Calculated properties

Q: What does ωB97M-V//ωB97X-D3(BJ) give for the gas-phase dissociative electron attachment e⁻ + SiMeCl3 → SiMeCl2⁻ + Cl (remark: not checked against measurements)?
A: The thermochemical threshold energy at 0 K is 2.59 eV.